Computed values

crystal & space group & system & theory & remark & result \\
\hline
Y2ZrAs3 & I4/mmm & - & PBEsol & - & density of electronic states g(E) within roughly 0.2 eV on either side of the Fermi level 0.286 states/eV per atom \\
BaPd2InGe(100) slab & #129 & t_film = 9.0 Å & PBEsol & doubtful & density of electronic states g(E) within roughly 0.2 eV on either side of the Fermi level 0.748 states/eV per atom \\
CaLaZnIn(110) slab & #216 & t_film = 5.3 Å & HISS & - & density of electronic states g(E) within roughly 0.2 eV on either side of the Fermi level 0.452 states/eV per atom \\
LaY5Al4(110) slab & #123 & t_film = 10.0 Å & r2SCAN+rVV10 & doubtful & density of electronic states g(E) within roughly 0.2 eV on either side of the Fermi level 0.721 states/eV per atom \\
Ba2Au6ZnGa(11-20) slab & #166 & t_film = 10.3 Å & HSE06 & doubtful & density of electronic states g(E) within roughly 0.2 eV on either side of the Fermi level 0.366 states/eV per atom \\
ScCr2Te4 & C2/m & (001) surface, 12.2 Å film & PBEsol & - & density of electronic states g(E) within roughly 0.2 eV on either side of the Fermi level 0.574 states/eV per atom; spin polarization ratio near the Fermi energy 57.46 %; maximum local spin moment 3.443 μ_B \\
Nb2Sn & #139 & - & HISS & - & density of electronic states g(E) within roughly 0.2 eV on either side of the Fermi level 0.310 states/eV per atom; average electron speed at the Fermi level 6.009 10⁵ m/s \\
Sn2HgBi2(100) slab & #127 & t_film = 8.6 Å & r²SCAN & doubtful & density of electronic states g(E) within roughly 0.2 eV on either side of the Fermi level 0.394 states/eV per atom \\
Y4Zn3Sn & R-3m & (10-10) surface, 5.8 Å film & r²SCAN & - & density of electronic states g(E) within roughly 0.2 eV on either side of the Fermi level 0.909 states/eV per atom \\
ordered W0.5Mo0.5Al & #99 & - & r2SCAN+rVV10 & - & density of electronic states g(E) within roughly 0.2 eV on either side of the Fermi level 0.421 states/eV per atom; average electron speed at the Fermi level 5.027 10⁵ m/s \\
IrCu8(110) slab & #139 & t_film = 10.8 Å & r²SCAN & - & density of electronic states g(E) within roughly 0.2 eV on either side of the Fermi level 0.426 states/eV per atom \\
Ta3Nb5 & P4/mmm & - & v2-sregTM & - & density of electronic states g(E) within roughly 0.2 eV on either side of the Fermi level 1.432 states/eV per atom \\
NiAuSnSb(11-20) slab & #156 & t_film = 6.2 Å & optB86b-vdW & - & density of electronic states g(E) within roughly 0.2 eV on either side of the Fermi level 0.700 states/eV per atom \\
Ir2Si & Pnma & (001) surface, 15.3 Å film & r2SCAN+SOC & - & density of electronic states g(E) within roughly 0.2 eV on either side of the Fermi level 0.536 states/eV per atom \\
Mg2TiAu3(101) slab & #123 & t_film = 9.1 Å & LDA & - & density of electronic states g(E) within roughly 0.2 eV on either side of the Fermi level 0.695 states/eV per atom; maximum local spin moment 0.006 μ_B \\
Ag4In(10-11) slab & #166 & t_film = 7.7 Å & mBEEF & - & density of electronic states g(E) within roughly 0.2 eV on either side of the Fermi level 0.332 states/eV per atom \\
La3Pt4Ge2(001) slab & #12 & t_film = 16.5 Å & r²SCAN & - & density of electronic states g(E) within roughly 0.2 eV on either side of the Fermi level 0.559 states/eV per atom \\
HfCuZn & #187 & - & LDA & - & density of electronic states g(E) within roughly 0.2 eV on either side of the Fermi level 0.798 states/eV per atom; average electron speed at the Fermi level 4.274 10⁵ m/s \\
Nb6Mo5Ge(001) slab & #71 & t_film = 6.8 Å & PBEsol & - & density of electronic states g(E) within roughly 0.2 eV on either side of the Fermi level 1.192 states/eV per atom \\
Sc4Pt2CuZn(11-20) slab & #166 & t_film = 9.2 Å & HSE06 & - & density of electronic states g(E) within roughly 0.2 eV on either side of the Fermi level 0.600 states/eV per atom \\
Ag3CuIn & Pnma & (100) surface, 13.9 Å film & r2SCAN+D3(BJ)-ATM & doubtful & density of electronic states g(E) within roughly 0.2 eV on either side of the Fermi level 0.317 states/eV per atom \\
MnNi2Al3 & - & (110) film, about 8 Å thick & r²SCAN & - & density of electronic states g(E) within roughly 0.2 eV on either side of the Fermi level 0.399 states/eV per atom; spin polarization ratio near the Fermi energy -13.24 %; maximum local spin moment 3.728 μ_B \\
ScRhCoSi2 & #119 & - & optPBE-vdW & - & density of electronic states g(E) within roughly 0.2 eV on either side of the Fermi level 0.488 states/eV per atom \\
Sc8Ta & I4/mmm & - & r²SCAN & - & density of electronic states g(E) within roughly 0.2 eV on either side of the Fermi level 1.391 states/eV per atom \\
BaSr2Mg2In2 & R-3m & (11-20) surface, 13.0 Å film & AM05 & - & density of electronic states g(E) within roughly 0.2 eV on either side of the Fermi level 0.754 states/eV per atom \\
BaRh2In & - & film with its surfaces parallel to the (10-10) planes, roughly 12 angstroms thick, using the ordered phase's crystallographic axes, outermost rhodium atoms replaced by copper & HSE06 & - & density of electronic states g(E) within roughly 0.2 eV on either side of the Fermi level 0.648 states/eV per atom \\
Hf4C2AsSe & #187 & - & PBEsol & - & density of electronic states g(E) within roughly 0.2 eV on either side of the Fermi level 0.308 states/eV per atom; Hill-averaged shear modulus GH 121.9 GPa; VRH Young's modulus 298.1 GPa; C11 306.2 GPa; C12 95.24 GPa; C13 120.2 GPa \\
Ca4Sn2N & - & film with its surfaces parallel to the (001) planes, roughly 7 angstroms thick, using the ordered phase's crystallographic axes, outermost calcium atoms replaced by strontium & PBEsol & - & density of electronic states g(E) within roughly 0.2 eV on either side of the Fermi level 0.755 states/eV per atom \\
TaRh2 & #63 & - & r2SCAN+D3(BJ)-ATM+SOC & - & density of electronic states g(E) within roughly 0.2 eV on either side of the Fermi level 0.619 states/eV per atom \\
CaLa2As2 & #127 & - & r2SCAN-L & - & density of electronic states g(E) within roughly 0.2 eV on either side of the Fermi level 0.378 states/eV per atom \\
Ca2Ir2InSn3(010) slab & #8 & t_film = 4.3 Å & r²SCAN & - & density of electronic states g(E) within roughly 0.2 eV on either side of the Fermi level 0.557 states/eV per atom \\
NbPt2(110) slab & #71 & t_film = 6.8 Å & PBEsol & - & density of electronic states g(E) within roughly 0.2 eV on either side of the Fermi level 0.619 states/eV per atom \\